formula & symmetry & functional & surface energy [J/m²] \\
\hline
Sc$_3$MgC$_4$(101) slab & Immm & DFT (r2SCAN) & 1.79 \\